Computed values

Within GGA-PBEsol, SnPb3Ge8 (space group #8) (remark: doubtful) is found to have a formation energy referenced to the Imma phases of SnGe2 and PbGe2 of 7.040 meV/atom.